Compound & Space group & Method & Lowest optical phonon at the zone centre (negative if imaginary) [cm⁻¹] \\
\hline
Li3AgY4Se8 & P-3m1 & PET-OMAD-S (machine-learned potential) & 42.35 \\